| compound | symmetry | case | method | remark | result |
|---|---|---|---|---|---|
| Sc4S (10-11) surface | R-3m, no. 166 | d_slab = 5.8 Å | r²SCAN | doubtful: the cells may differ in a second way, such as a distortion that only some of them made, so their differences needn't come from the stated change | mean density of states in a window of roughly ±0.2 eV centred on E_F 1.284 states/eV per atom |
| Y4SeS2 (11-20) surface | R-3m, no. 166 | d_slab = 7.7 Å | BEEF-vdW | - | mean density of states in a window of roughly ±0.2 eV centred on E_F 0.766 states/eV per atom |
| CrRhAs | P-62m | (10-10) surface, 22.1 Å film | PBEsol | not the ground state | mean density of states in a window of roughly ±0.2 eV centred on E_F 0.892 states/eV per atom; spin polarisation near the Fermi level 34.62 %; largest single-site spin moment (m_max) 3.319 μ_B |
| NbW4Mo5 | P4/mmm | - | r²SCAN+SOC | - | mean density of states in a window of roughly ±0.2 eV centred on E_F 0.523 states/eV per atom |
| YNiCuZn (11-20) surface | R3m, no. 160 | d_slab = 4.1 Å | r²SCAN | - | mean density of states in a window of roughly ±0.2 eV centred on E_F 0.498 states/eV per atom |
| Ru4Ni3 | - | film with its surfaces parallel to the (100) planes, approx. thickness: 8 Å, orientation: {221} (parent cubic basis), substitution: Ir for outermost Ru | HSE06 | - | mean density of states in a window of roughly ±0.2 eV centred on E_F 0.822 states/eV per atom |
| CaMgIn (001) surface | Pnma, no. 62 | d_slab = 13.1 Å | AM05 | - | mean density of states in a window of roughly ±0.2 eV centred on E_F 0.715 states/eV per atom |
| Rb3NiO2 | - | film with its surfaces parallel to the (100) planes, thickness ≈ 9 Å | r²SCAN | - | mean density of states in a window of roughly ±0.2 eV centred on E_F 0.407 states/eV per atom; spin polarisation near the Fermi level -98.20 %; largest single-site spin moment (m_max) 0.941 μ_B |